Simulation summary

Within hybrid DFT (HSE06), a neutral Pt vacancy (next to 3 Ni and 9 Pt) in Pt3Ni [P-6m2] (36-atom cell) (remark: doubtful) is found to have a net μ_spin per cell of 16.11 μ_B.

Within DFT-PBEsol, a neutral rhodium self-interstitial in cubic AsRhZr [F-43m] (24-atom simulation cell) is found to have a net μ_spin per cell of 1 μ_B and a largest on-site spin moment of 0.447 μ_B.

A neutral titanium self-interstitial in tetragonal ordered Zr0.25Ti0.75O2 [P-4m2] (48-atom simulation cell) was studied in optPBE-vdW (remark: doubtful: the moment doesn't fit the electron count, so bands are partly filled on this k-mesh), where its net μ_spin per cell equals 1.241 μ_B and its largest on-site spin moment equals 0.212 μ_B.

A tin-for-indium substitution in a sheet of InS (1/18 substitution) was studied in optB86b-vdW (remark: doubtful), where its net μ_spin per cell equals 0.500 μ_B and its largest on-site spin moment equals 0.080 μ_B.

Al substituting for B in SrCu2B2O6 [I4/mcm] (1 in 8) was studied in DFT (r2SCAN) (remark: not the ground state; doubtful: two programs disagree under PBEsol), where its net μ_spin per cell equals 8 μ_B.

The neutral nitrogen vacancy (site 1 of 3) in orthorhombic B3N2P [C222] (72-atom simulation cell) was studied in r²SCAN+D3(BJ), where its net μ_spin per cell equals 1 μ_B and its largest on-site spin moment equals 0.075 μ_B.

Within rMS-RPBEl, a lead-for-tantalum substitution in monoclinic LaO4Ta [P21/c] (dopant: Pb, 12.5%) is found to have a net μ_spin per cell of 1 μ_B and a largest on-site spin moment of 0.391 μ_B.

Mg substituting for In (next to 1 As and 3 Sb) in InAlAsSb [P3m1] (1 in 8) was studied in hybrid DFT (HSE06) (remark: doubtful), where its net μ_spin per cell equals 0.000 μ_B and its largest on-site spin moment equals 0.000 μ_B.

A nitrogen-for-oxygen substitution in tetragonal CsCuK4O2Se [P4/mmm] (1/8 substitution) was studied in r²SCAN+D3(BJ), where its net μ_spin per cell equals 1 μ_B and its largest on-site spin moment equals 0.471 μ_B.

A tantalum-for-zirconium substitution (site 3 of 3) in monoclinic ordered Hf0.25Zr0.75S1.5Se0.5 [P2/m] (1/6 substitution) was studied in DFT-PBEsol (remark: doubtful: the moment doesn't fit the electron count, so bands are partly filled on this k-mesh), where its net μ_spin per cell equals 0.536 μ_B and its largest on-site spin moment equals 0.319 μ_B.

Within PBEsol+D3, a neutral hydrogen self-interstitial in Engel's salt (KMgH9C2O10) (46-atom simulation cell) is found to have a net μ_spin per cell of 1 μ_B and a largest on-site spin moment of 0.652 μ_B.

Within LAK, a neutral Fe vacancy in CsFeF4 [P4/nmm] (24-atom cell) (remark: not the ground state) is found to have a net μ_spin per cell of 14 μ_B and a largest on-site spin moment of 4.314 μ_B.

The neutral titanium vacancy in monoclinic Br4HgTi2 [C2/m] (28-atom simulation cell) was studied in DFT-PBEsol (remark: doubtful), where its net μ_spin per cell equals 2 μ_B and its largest on-site spin moment equals 0.497 μ_B.

A tungsten-for-niobium substitution in orthorhombic Cl9Cs5Nb2S4 [Immm] (1/4 substitution) was studied in r²SCAN+D3(BJ)-ATM, where its net μ_spin per cell equals 1 μ_B and its largest on-site spin moment equals 0.193 μ_B.

A molybdenum-for-magnesium substitution in ilmenite-type MgO3Si (1/8 substitution) was studied in WC, where its net μ_spin per cell equals 2 μ_B and its largest on-site spin moment equals 1.560 μ_B.

Within DFT (r2SCAN), a carbon-for-oxygen substitution (next to 2 Zr) in Ruddlesden-Popper Ba2O4Zr [I4/mmm] (1/20 substitution) is found to have a net μ_spin per cell of 2 μ_B.

A neutral potassium-on-lead antisite defect in hexagonal KPPb [P63mc] (24-atom simulation cell) was studied in DFT (r2SCAN), where its net μ_spin per cell equals 1 μ_B and its largest on-site spin moment equals 0.265 μ_B.

A tellurium-for-bromine substitution (3-fold site) in monoclinic Br2ClK [Cm] (1/16 substitution) was studied in DFT-PBEsol, where its net μ_spin per cell equals 1 μ_B and its largest on-site spin moment equals 0.327 μ_B.

Within WC, a rhenium-for-tin substitution in CdP2Sn chalcopyrite (1/10 substitution) is found to have a net μ_spin per cell of 0.999 μ_B and a largest on-site spin moment of 0.509 μ_B.

The neutral barium vacancy in rhombohedral Ba2O6ReSr [R-3] (30-atom simulation cell) was studied in DFT (r2SCAN), where its net μ_spin per cell equals 0.933 μ_B and its largest on-site spin moment equals 0.293 μ_B.

A nitrogen-for-oxygen substitution in orthorhombic F2OV [Pnn2] (1/8 substitution) was studied in r²SCAN+D3(BJ)-ATM, where its net μ_spin per cell equals 7 μ_B and its largest on-site spin moment equals 0.818 μ_B.

Within DFT (r2SCAN), Mg substituting for Fe in Cs4Fe2O5 [C2/c] (1 in 8) (remark: not the ground state) is found to have a net μ_spin per cell of 34 μ_B and a largest on-site spin moment of 3.732 μ_B.

Within HSE06+D3(BJ), Pb substituting for As (site 1 of 4) in anorpiment (As2S3) [P-1] (1 in 16) (remark: doubtful) is found to have a net μ_spin per cell of 1 μ_B.

Within DFT-PBEsol, a cadmium-for-aluminum substitution (site 2 of 2) in rhombohedral ordered Sc0.4Ga0.2Al0.4N [R3m] (1/8 substitution) (remark: doubtful: the moment doesn't fit the electron count, so bands are partly filled on this k-mesh) is found to have a net μ_spin per cell of 0.540 μ_B and a largest on-site spin moment of 0.057 μ_B.

Within DFT (LDA), a neutral bromine self-interstitial in tetragonal BrF4Li [I-4] (48-atom simulation cell) (remark: doubtful) is found to have a net μ_spin per cell of 0.334 μ_B and a largest on-site spin moment of 0.142 μ_B.

A tellurium-for-bromine substitution (site 1 of 2) in rhombohedral Br6KPb2Tl [R3] (1/18 substitution) was studied in DFT-PBEsol, where its net μ_spin per cell equals 1 μ_B and its largest on-site spin moment equals 0.376 μ_B.

Within HSE12s, a neutral calcium-on-bismuth antisite defect (site 2 of 2) in tetragonal AuBi5Ca8 [I-4] (28-atom simulation cell) is found to have a net μ_spin per cell of 1 μ_B and a largest on-site spin moment of 0.075 μ_B.

Within DFT (LDA), Cl substituting for Fe (site 2 of 2) in FeSi2 [Cmce] (1 in 16) (remark: doubtful: the moment doesn't fit the electron count, so bands are partly filled on this k-mesh) is found to have a net μ_spin per cell of 0.894 μ_B and a largest on-site spin moment of 0.207 μ_B.

Within DFT (r2SCAN), Na substituting for Hf in HfGeO4 [C2/c] (1 in 4) is found to have a net μ_spin per cell of 3 μ_B and a largest on-site spin moment of 0.572 μ_B.

Within r²SCAN+rVV10, As substituting for Zn in ZnTe [F-43m] (1 in 27) (remark: doubtful: the moment doesn't fit the electron count, so bands are partly filled on this k-mesh) is found to have a net μ_spin per cell of 0.758 μ_B and a largest on-site spin moment of 0.249 μ_B.

Within DFT (r2SCAN), the neutral nitrogen vacancy in a sheet of N2O6Pd (36-atom simulation cell) is found to have a net μ_spin per cell of 1 μ_B and a largest on-site spin moment of 0.305 μ_B.

Within PBEsol+D3(BJ), a phosphorus-for-oxygen substitution (site 2 of 3) in huntite (C4CaMg3O12) (1/24 substitution) is found to have a net μ_spin per cell of 1 μ_B and a largest on-site spin moment of 0.722 μ_B.